Si(100)-(2×1):H with one H per dimer Si atom, recoil ejection of H from the surface, outward normal impulse on an outermost hydrogen atom bound to 1 surface silicon atom, 1.18 nm² simulation cell at 0 K by r²SCAN (remark: Bader's method divides the host's own bonds unreliably) -> average Bader charge on the bonded Si neighbours prior to recoil 0.60 e